First-principles data

According to hybrid DFT (HSE06), near-interfacial H_i defect in an a-HfO2/a-SiO2 stack (0.8 Å inside a-HfO2 from interface 1, coordinated by 1 O (q = +1) or 2 Hf (q = -1)) (remark: one site in one model; a metastable level; the H stays a proton, with its electrons on the stack's own atoms; this method missed its lab check; includes rebonding) has a vertical level above valence band of amorphous HfO2 (charge -1 to 0) of 0.06 eV, a relaxation energy after the vertical transition (charge -1 to 0) of 2.38 eV and a mass-weighted displacement ΔQ between the charge states (0/-1) of 21.6 amu^½ Å.
According to hybrid DFT (HSE06), near-interfacial H_i defect in an a-HfO2/a-Al2O3 stack (1.9 Å inside a-Al2O3 from interface 1, coordinated by 1 O (q = +1) or 2 Al (q = -1)) (remark: one site in one model; a metastable level; the H stays a proton, with its electrons on the stack's own atoms; not converged with the cell's size; this method missed its lab check; includes rebonding) has a vertical level above valence band of amorphous HfO2 (charge 0 to -1) of 5.56 eV, a relaxation energy after the vertical transition (charge 0 to -1) of 3.15 eV, a vertical level above valence band of amorphous HfO2 (charge -1 to 0) of 0.07 eV, a relaxation energy after the vertical transition (charge -1 to 0) of 2.34 eV and a mass-weighted displacement ΔQ between the charge states (0/-1) of 11.0 amu^½ Å.